DFT results

crystal, space group, system, method, remark, result
diffusion of the pair of substitutional S and a vacancy on Si sites along the (211) twin boundary in C11b WSi2, -, -, r2SCAN, not checked against measurements, "migration barrier (along [1-20]) 2.02 eV; migration barrier (along [21-5]) 2.38 eV; migration barrier in the easiest direction minus the bulk's 0.74 eV; migration barrier in the easiest direction minus the bulk's, plus the segregation energy -0.98 eV"
"bare Si(100), with buckled dimers (p(2×2))", -, "C atom (in C3H10NSi; bonded to 3 H and Si; one of 3 alike) of reacted SiMe3(NHSiMe3) (split into C3H9Si (on Si) and C3H10NSi (on Si)), coverage 0.85 per nm²", r²SCAN ΔSCF on r²SCAN+rVV10 geometries, not checked against measurements; other products may be lower, core-level C 1s binding-energy shift (relative to C bonded to 3 H and Si in gaseous SiMe3(NHSiMe3)) -0.71 eV; initial-state part of the C 1s shift (relative to C bonded to 3 H and Si in gaseous SiMe3(NHSiMe3)) 0.67 eV; final-state (screening) part of the C 1s shift (relative to C bonded to 3 H and Si in gaseous SiMe3(NHSiMe3)) -1.38 eV
tetragonal SnO, -, "substitutional P on the Sn site (P_Sn), μ_i = μ_i(pure element) for every species", HSE06, an unsure finite-size correction; not checked against measurements, formation energy with Fermi level in mid gap 0.51 eV; most stable charge with Fermi level in mid gap 1 e; formation energy with Fermi level at valence band top (charge +1) 0.33 eV
individual Ag atom on the (111) surface of Pt, -, -, transition-state theory on r²SCAN+rVV10, this method missed its lab check on barriers; the program warned about an electronic state, rate per path of hopping in the easiest direction (25 °C) 1.2e+10 s⁻¹; rate per path of hopping in the easiest direction (100 °C) 3.1e+10 s⁻¹
the reaction AlH2(Me-amd)* → AlH2* + Me-amd* on Al/Ni-terminated NiAl(110), -, "Me-amd: N,N'-dimethylacetamidinate", RPBE//rev-vdW-DF2, this method puts whole depositions too far uphill, reaction energy (each species adsorbed separately) 1.04 eV
amorphous InGaZnO4 of low density (5.53 g/cm³), -, "In atom (bonded to 4 O and 1 H; to 5 O without the defect; 2.35 Å from the defect) at an O vacancy holding one H (charge +1; as H on metal; the missing O was bonded to 1 In, 2 Ga and 1 Zn; nearest metals Ga at 1.7 Å, In at 2.5 Å, Ga at 2.6 Å, Zn at 2.7 Å and Ga at 3.4 Å)", LAK on r²SCAN geometries, "such values missed their lab check, which had only other elements; a learned potential made the glass", quadrupole coupling C_Q of ¹¹⁵In -231 MHz
α-cristobalite SiO2(101) with 4.9 single silanols per nm², -, "reaction O-SiH(NMe2)2* + H2O2 → O-Si(NMe2)2(OH)* + H2O (oxidant's insertion; following O-H* + SiH(NMe2)3 → O-SiH(NMe2)2* + HNMe2; the grafted Si is bonded to one O of the surface), 1.63 nm² cell", r²SCAN+rVV10, -, lower bound on the transition state's imaginary frequency 550 cm-1
beta-Si₃N₄, P6₃/m, "substitutional Y on the Si site (Y_Si), charge -2, spin 1/2, about Cs symmetry, nucleus: N with 3 Si at 1.71 to 1.76 Å, 3.25 Å from the atom with the most spin", HSE06, this charge is never the stable one, net p spin on the atom (in its PAW sphere) 0.024 electrons
vacancy on the O sublattice at the 180° ferroelectric domain wall on (010) in polar orthorhombic (Pca2₁) HfO₂, -, "locally Pbca, tetragonal mode reversed, no shift of the polar layers, q = +2, 4-coordinate O site, defect at (0.25, 0.25, 0.25) in the nonpolar parent cell, 53 Å² of wall per defect", r²SCAN+rVV10, "not checked against measurements; uncorrected for its images' field, which can attract the wall", size of its energy difference between the two domains 0.000 eV
an N vacancy near the interface of pseudomorphic Al0.25Ga0.75N on GaN(0001), -, "6.1 Å into the Al0.25Ga0.75N from interface 1, the Ga face, (0001), of GaN against Al0.25Ga0.75N, at a site bonded to 1 Al + 3 Ga", TASK, one site in one model; a metastable level in HSE06; the same calculation in HSE06 missed its lab check, transition level above valence band of GaN (+3/+2) 0.06 eV
amorphous In-Ga-Zn oxide (In:Ga:Zn = 1:3:2), -, "O atom (bonded to 1 In, 1 Ga and 1 Zn; 3.14 Å from the defect) at an O vacancy (charge 0; the missing O was bonded to 1 In, 1 Ga and 1 Zn; nearest metals Ga at 1.4 Å, Zn at 1.6 Å, In at 2.4 Å, Ga at 3.1 Å and In at 3.4 Å)", HSE06 on r²SCAN geometries, such values missed their lab check; a learned potential made the glass, quadrupole coupling C_Q of ¹⁷O 5.80 MHz
gas-phase reaction Ru(chd)(CO)2 + SiF(OH)(OSiH3)2 → RuH(OSiF(OSiH3)2)(chd)(CO)2, -, "second reactant: a molecular model of a silanol beside a fluoride; surface modeled: silica; chd: 1,3-cyclohexadiene", transition-state theory with Eckart tunneling on PBE0-D3(BJ)//ωB97X-D3(BJ), "not checked against measurements; part of the path wasn't followed, so the barrier may be higher", "log10 of the rate constant in cm³ molecule⁻¹ s⁻¹ (100 °C, high-pressure limit) -26.8; log10 of the rate constant in cm³ molecule⁻¹ s⁻¹ (200 °C, high-pressure limit) -24.9; log10 of the rate constant in cm³ molecule⁻¹ s⁻¹ (300 °C, high-pressure limit) -23.6; log10 of the rate constant in cm³ molecule⁻¹ s⁻¹ (400 °C, high-pressure limit) -22.7"
gas-phase reaction Bi(NiPr2)3 → BiH(NiPr2)2 + iPrN=CMe2, -, -, PBE0-D3(BJ), not checked against measurements, activation enthalpy at 298 K (one step) 170.5 kJ/mol; activation entropy at 298 K and 1 bar (one step) 3 J/(mol K)
N2 adsorbed on Ni(111), -, -, RPBE//rev-vdW-DF2, the same calculation in rev-vdW-DF2 missed its lab check, adsorption energy (negative if bound) -0.09 eV; formation energy (against NH3(g) and H2(g)) 1.52 eV
CH₂CH adsorbed on C-precovered Ir(111) with 3.9 C atoms per nm², -, surface cell area 1.03 nm², r²SCAN+rVV10//rev-vdW-DF2, the same calculation in rev-vdW-DF2 missed its lab check on clean surfaces; the search may have missed a lower arrangement of the layer, formation energy (against CH4(g) and H2(g)) 1.76 eV
bare ruthenium(0001), -, "reaction Ru(tmm)(CO)3 → Ru(tmm)(CO)2* + CO* (Ru(tmm)(CO)3 = tricarbonyl(trimethylenemethane)ruthenium) at a full inhibitor layer of butylamine (bound by BuNH2 → C4H10N* + ½ H2; 2.5 per nm²), less one molecule per cell,, at a gas pressure of 10 Pa, in a 1.57 nm² simulation cell", transition-state theory on optB88-vdW//r²SCAN+rVV10, not checked against measurements; with estimated vibrations, "Arrhenius activation energy of the reaction from the adsorbed state (250 °C) 0.12 eV; log10 of the rate constant of the reaction from the adsorbed state in s⁻¹ (250 °C) 12.0; log10 of the reverse rate constant in s⁻¹ (250 °C) 10.0; log10 of the forward rate per site in s⁻¹, ignoring the reverse reaction (250 °C) 4.2"
free-standing 1T-SnS₂ ML with NH in place of one S atom, -, -, HSE06, -, most stable charge with Fermi level in mid gap 0.00 e; only stable charge 0.00 e
gas-phase dissociation MoCp2(NH2) → MoCp(NH2) + Cp, -, -, B2GP-PLYP-D3(BJ)//ωB97X-D3(BJ), not checked against measurements, bond dissociation energy at 0 K 3.74 eV
a-In-Zn-O (cation ratio In:Zn = 2:1), -, "O atom (bonded to 2 In and 2 Zn; 2.76 Å from the defect) at an O vacancy holding two H (charge 0; as two H on metals; the missing O was bonded to 2 In and 2 Zn; nearest metals In at 2.1 Å, Zn at 2.2 Å, Zn at 2.3 Å, In at 2.3 Å and Zn at 3.3 Å)", HSE06 on r²SCAN geometries, "such values missed their lab check; a learned potential made the glass; the sign means little, as η is near 1", quadrupole coupling C_Q of ¹⁷O 1.59 MHz
reaction SnF₄(NH₃)(g) + e⁻ → SnF₃(NH₃)⁺(g) + F⁻(g) + e⁻, -, -, B2GP-PLYP-D3(BJ)//ωB97X-D3(BJ), not checked against measurements, thermochemical threshold energy at 0 K 9.16 eV
EtNH2 adsorbed on bare Cu(111), -, "adsorbed as the whole molecule, 1.14 per square nanometre", r²SCAN+rVV10, -, shortest bond from adsorbate N to surface Cu 2.09 Å; largest change in C-N bond length on adsorption 0.020 Å
wurtzite Zn₀.₆₇Mg₀.₃₃O with 2.08% uncompensated vacancies on the oxygen sublattice, -, "no applied stress, one SQS realization with cell contents Zn₃₂Mg₁₆O₄₇, uniformly poled (one domain)", PBEsol, not checked against measurements, "piezoelectric constant e33 1.34 C/m²; piezoelectric constant e31 -0.60 C/m²; piezoelectric constant e15 -0.43 C/m²; piezoelectric constant e31,f of a clamped film -1.31 C/m²"
"process e⁻ + VO(NH₂)₃ → VO(NH₂)₂ + NH₂⁻ (dissociative attachment, gas phase)", -, -, CCSD(T)//ωB97X-D3(BJ), not checked against measurements; some of this molecule's thresholds have a large triples correction, thermochemical threshold energy at 0 K 2.59 eV
bare W(110), -, "reaction [C2H3O2]* + MoCp2H2 → H* + [C2H3O2]MoH(C5H5)2* (MoCp2H2 = bis(cyclopentadienyl)dihydridomolybdenum) at a full inhibitor layer of acetic acid (bound by AcOH → C2H3O2* + ½ H2; 7.4 per nm²), 1.48 nm² cell, gas at 10 Pa", transition-state theory on r²SCAN+rVV10, "not checked against measurements; from a constrained structure, not a true saddle; the final products' energy is unknown; with estimated vibrations", "log10 of the net rate per site in s⁻¹, ignoring competing reactions (150 °C) -104.3; log10 of the net rate per site in s⁻¹, ignoring competing reactions (250 °C) -84.6; log10 of the net rate per site in s⁻¹, ignoring competing reactions (350 °C) -71.1"
reaction Ti(N(CH3)2)4* → Ti(CH3NCH2)(N(CH3)2)3* + H* on Si-terminated C54-TiSi2(111) precovered with 17.6 Ti per nm², -, surface cell area 1.82 nm², r²SCAN+rVV10//rev-vdW-DF2, "the same calculation in rev-vdW-DF2 missed its lab check on clean surfaces' barriers; the barrier may be too high, as the path starts above the reactants' lowest state; the program warned about an electronic state; the clean surface was searched harder than the layer; it binds differently on the clean surface", "energy of the transition state less that on the clean surface, both relative to the gas -2.45 eV"
[SiO₂(C₆H₄NO₂)(OH)]²⁻(aq), -, "distorted tetrahedral, singlet, ligand bound by 1 ring N; ligand, in any protonation state: picolinate", B3LYP-D4/C-PCM with no outer waters, -, highest harmonic wavenumber 3519 cm-1
HfN (hafnium nitride), Fm3̄m, "γ-line for a rigid shift of 1/2[11̄0] on the (110) plane, ε_∥ = −2% (biaxial, in-plane, tension positive)", RPBE on r²SCAN geometries, not checked against measurements, unstable stacking fault energy (relaxed only along the normal) 1169 mJ/m²
bcc Mo(211) after random deposition of 4.1 Cl atoms/nm² and subsequent annealing, -, "average of 2 samples, 146 Å² surface supercell", LAK + Boltzmann transport, the same calculation in r2SCAN missed its lab check; the samples are probably one ordered structure, "diffuseness 1 - p of electron scattering (share of drift momentum lost, 0 if specular) 0.652; added resistivity times thickness per surface of a thick film (averaged over current directions) 7.74 μΩ cm nm; added resistivity times thickness per surface of a thick film (current along [1-1-1]) 7.12 μΩ cm nm; added resistivity times thickness per surface of a thick film (current along [01-1]) 8.35 μΩ cm nm"
an adlayer of atomic I on Si-terminated NiSi2(111), -, 1.15 nm² cell, rev-vdW-DF2, -, work function (3.5 per nm²) 5.17 eV; mean Bader charge per adsorbate (3.5 per nm²) -0.41 e; work function (4.3 per nm²) 5.23 eV; mean Bader charge per adsorbate (4.3 per nm²) -0.40 e; work function (5.2 per nm²) 5.11 eV; mean Bader charge per adsorbate (5.2 per nm²) -0.39 e
bare m-ZrO₂(1̄11) surface, -, "ordered monolayer of the phosphonic acid C11H25O3P (R-PO(OH)2 → RPO3H* + H*, R = undecyl, H* on a surface anion), 2.25 molecules/nm², 1 per cell", r²SCAN+rVV10 on rev-vdW-DF2 geometries, "not checked against measurements; protons moved, so the layer isn't quite the equation's product", "reaction energy per molecule (from the uncoated surface and the gas, negative if favourable) -4.52 eV"
the gas-phase dissociative electron attachment e⁻ + HfFCl2 → HfFCl + Cl⁻, -, -, B2GP-PLYP-D3(BJ)//ωB97X-D3(BJ), not checked against measurements, thermochemical threshold energy at 0 K 1.69 eV
single gas-phase pair of neutral Pd and Tl atoms, -, "lowest electronic state found, relative to the separated-atom limit", scalar-relativistic r²SCAN, not checked against measurements, interaction energy (0.4 Å apart) 8281.3 eV; interaction energy (0.45 Å apart) 5778.1 eV; interaction energy (0.5 Å apart) 4159.3 eV; interaction energy (0.6 Å apart) 2313.0 eV; interaction energy (0.7 Å apart) 1336.3 eV; interaction energy (0.8 Å apart) 789.5 eV